{"compound": "xenotime terbium(III) phosphate", "system": "Mn(Tb) center", "method": "r2SCAN with HSE06 band edges", "zero-phonon energy for electron capture at a centre of charge 0 [eV]": 6.20, "reorganisation energy λ for electron capture by a centre of charge 0 [eV]": 1.46, "average phonon energy ⟨ħω⟩ for electron trapping at a defect of charge 0 [meV]": 70, "lower bound on the Huang–Rhys factor S for electron capture in charge state 0": 20.8, "classical barrier height E_b for radiationless electron capture at defect charge 0 [eV]": 3.82, "vertical emission energy for radiative electron capture by the 0 state [eV]": 4.73}
{"compound": "TaCsB2O6", "space_group": "Pmn21, orthorhombic", "system": "V(O) center, site at 0 0.04 0.38, multiplicity 2, Wyckoff letter a", "method": "r2SCAN with HSE06 band edges", "remark": "further charges may be stable", "zero-phonon line for hole capture in charge state +1 [eV]": 3.93, "Franck–Condon relaxation energy on hole trapping by the +1 charge state [eV]": 1.25, "average vibrational quantum for hole capture by a center of charge +1 [meV]": 86, "classical barrier for nonradiative hole capture in charge state +1 [eV]": 1.44, "luminescence band maximum for radiative capture of a hole by the defect with charge +1 [eV]": 2.68, "spectral width of the emission at T = 300 K (h⁺ capture, initial q = +1) [eV]": 0.80}